First-principles data

amorphous InGaZnO4 of low density (4.75 g/cm³), Ga atom (neighbours O at 1.81, 1.84 and 1.87 Å; H at 1.63 Å; nearest metal Zn at 3.03 Å; 1.63 Å from the defect) at an O vacancy holding one H (charge +1; as H on metal; the missing O was bonded to 2 In and 1 Ga; nearest metals Ga at 1.8 Å, In at 2.3 Å, In at 2.7 Å, Zn at 3.2 Å and In at 3.5 Å) by LAK on r²SCAN geometries (remark: such values missed their lab check; a learned potential made the glass; the sign means little, as η is near 1) -> ⁷¹Ga NMR quadrupolar coupling parameter C_Q -8.1 MHz, quadrupolar asymmetry parameter η_Q 0.95